DFT results

Formula & Space group & Case & Theory & Remark & Calculated energy band gap [eV] & observed \\
\hline
Sc2BiSbTe6 & Pm & - & r2SCAN+D3(BJ) & - & 0.80 & - \\
Co2Cu2Al & R-3m & (10-11) surface, 4.4 Å film & r2SCAN & - & 0.00 & - \\
MgGeF4 & P1 & sheet, 1 layer & HSEsol & - & 6.74 & - \\
Ga$_{4}$LaSc$_{2}$ & #71 & (100) surface, 4.1 Å film & HSE06 & - & 0.00 & - \\
VSn3SSe7 & Pm & sheet, 2 layers & HISS & - & 0.34 & - \\
Y3NiCu2Al3 & P-62m & (10-10) surface, 12.0 Å film & r2SCAN & - & 0.00 & - \\
Fe3PdNi6 & P21/m & - & HSE06 & - & 0.00 & - \\
zinc oxide & #62 & (001) surface, 13.0 Å film & HSE06 & - & 2.50 & bulk ZnO (hexagonal): band gap 3.2 eV (300 K, direct) \\
CoSnTi & #194 & (11$\bar{2}$0) surface, 8.8 Å film & HSE06 & - & 0.00 & - \\
ordered MoS$_{1.2}$Se$_{0.8}$ & #8 & ultrathin sheet, 1 layer & rVV10 & - & 1.52 & - \\
Ca$_{2}$Rh & #225 & (111) surface, 11.8 Å film & HSE06 & - & 0.00 & - \\
In$_{5}$S$_{7}$ & #12 & (110) surface, 10.8 Å film & rev-vdW-DF2 & - & 0.00 & - \\
Cl$_{2}$O$_{2}$Pb$_{2}$Sr & #12 & ultrathin sheet, 1 layer & HISS & - & 4.51 & - \\
IrIn2BiO8 & Cmmm & (010) surface, 10.4 Å film & HSE06 & not the ground state & 0.99 & - \\
MgCd$_{2}$CuO$_{4}$ & Cmmm & - & HSE06 & - & 1.75 & - \\
γ-H4NBr & P4/nmm & sheet, 2 layers & HSE06+D3 & - & 5.68 & - \\
AgAl3 & P4/nmm & (100) surface, 10.1 Å film & LDA & - & 0.00 & - \\
CdKNaS$_{4}$Sn & #82 & (100) surface, 17.4 Å film & PBEsol+D3 & - & 1.85 & - \\
CdK$_{2}$S$_{4}$Sn & #82 & (100) surface, 7.2 Å film & HSE06 & - & 2.90 & bulk CdK2S4Sn (monoclinic): band gap 2.2 eV \\
BaCaPb & #129 & - & HISS & - & 0.71 & - \\
Al$_{2}$Ca$_{4}$N & - & (110) slab, about 8 Å thick (on the ordered crystal's own axes) & HSE12s & - & 0.00 & - \\
CoPtNi2 & I-4m2 & (100) surface, 7.2 Å film & r2SCAN & - & 0.00 & - \\
AlCuPd$_{2}$ & #47 & - & HSE06 & - & 0.00 & - \\
FeO$_{3}$Sr$_{2}$ & #71 & (010) surface, 7.6 Å film & PBEsol+DMFT & - & 1.69 & - \\